Compound & Symmetry & Method & Bulk modulus B0 [GPa] \\
\hline
La4Rh4InGa & C2/m & SevenNet-l3i5 (machine-learned potential) & 77 \\
As4BaCo6 & I4/mmm & r2SCAN & 121 \\
Ni2ScTi & P4/mmm & MACE-MPA-0 (machine-learned potential) & 116 \\
GeLaSeY & R3m & PET-MAD-S 1.6 (machine-learned potential) & 58 \\
Cu2HfS3 & P2_1/m & PBEsol & 59 \\
FrK2Au3Bi2 & R-3m & PET-MAD-S 1.6 (machine-learned potential) & 19 \\
AlAs5Ga3In3P2 & Cm & r2SCAN & 69 \\
Ni5Si2 & Cccm & PET-OMat-S (machine-learned potential) & 199 \\
S4Ti5 & I4/m & PET-OMat-S (machine-learned potential) & 98 \\
HNSr2 & P-3m1 & PET-OMAD-S (machine-learned potential) & 38 \\
Al4P3N & Pm-3m & PET-OMAD-S (machine-learned potential) & 137 \\
Cu3Ti5 & Im-3m & r2SCAN & 132 \\
CaPt2ScTi & I-4m2 & PBEsol & 108 \\
CoFe2Pt3 & P2/m & EAM (force field) & 220 \\
HfTiNbPd & P4mm & PBEsol & 154 \\
AsLaNRu & P4/nmm & PBEsol & 155 \\